DFT results

With DD-r2SCAN, we obtain for a N substitutional on O in monoclinic HfO2 (P21/c) (O site in a shell of 3 Hf, mean radius 2.08 Å, charge states +6 and +5 with net moments of 1 μB and 0 μB respectively, the +5 state being metastable) (remark: it has rearranged away from the named sites; an unsure charge correction; the host itself traps this carrier about as well) a (5+/6+) defect level above the top of the valence band of 0.83 eV and a (5+/6+) defect level below the bottom of the conduction band of 5.75 eV.